Computed values

Formula	Space group	Theory	Formation enthalpy [eV/atom]
Ba2SrAu	Pnna	DFT (r2SCAN)	-0.44
Sr2BiPuO6	C2/m	DFT (r2SCAN)	-2.68
CoNi	Cm	DFT (r2SCAN)	0.00
La2TiN3	C2/c	DFT (r2SCAN)	-1.65